First-principles data

DFT-r2SCAN gives CeNi3 (Immm) a mass per unit volume of 8.88 g/cm^3, an E_compound − E_competing phases of 56 meV/atom, a cohesive energy of the solid of 4.76 eV per atom and a DOS at E_F of 1.17 per eV per atom. DFT-r2SCAN gives the (010) surface of Li4Sc3Zr7Ir8Cu3Sn6Sb4 (Pm) (remark: may be polar) an E_surf of 1.58 J m⁻².